Computed values

| formula | space group | case | functional | remark | result |
|---|---|---|---|---|---|
| InS | - | sheet, two layers, turned 180°, S over a hollow | revPBE | - | computed band gap 1.40 eV |
| ZnHgSiSe$_{2}$S$_{2}$ | P$\bar{4}$ | superlattice period 2 + 2 | PBE+D3(BJ)+U | - | computed band gap 1.23 eV |
| GeBiSbTe₄ | - | 2D slab | DFT-HSE06 | doubtful | electron affinity 4.79 eV |
| CdZnMg$_{2}$Te$_{4}$ | P$\bar{4}$m2 | superlattice period 2 + 2 | HSE06@PBE | - | computed band gap 2.29 eV |
| WSTe | - | free-standing 2D crystal, 180°-twisted bilayer with S in the hollow position | HSE06@PBE | - | computed smallest direct gap 1.153 eV |
| Sn$_{2}$SiGe | P2/c | superlattice period 2 + 2 | DFT-r2SCAN | - | formation energy 0.19 eV per atom |
| Ta6SnSb | F4132 | 2 + 2 superlattice | PET-OMAD-S (machine-learned potential) | - | bulk modulus 184 GPa |
| NiPtCoFe | Pmmm | - | PET-OMat-S (machine-learned potential) | - | formation energy -0.15 eV per atom |
| GaInTe$_{2}$ | - | free-standing 2D crystal, two monolayers stacked with a 180° twist, tellurium above indium | MS2 | doubtful | ionization potential 5.27 eV |
| In$_{2}$PBr | Pmn2$_{1}$ | - | DFT-PBEsol | - | volume 26.5 Å³ per atom |
| PtAg | Pmmn | superlattice period 2 + 2 | DFT-PBE | - | density 15.19 g/cm³; mean distance to the nearest neighbour 2.800 Å; lattice constant a 2.800 Å; lattice constant b 4.093 Å; lattice constant c 5.777 Å; mean distance from Ag to its 12 nearest neighbours 2.873 Å |
| Sb$_{2}$SeTe$_{2}$ | - | free-standing 2D crystal, bilayer, parallel stacking, Te over Te | HSE06@PBE | doubtful | ionization potential 5.33 eV |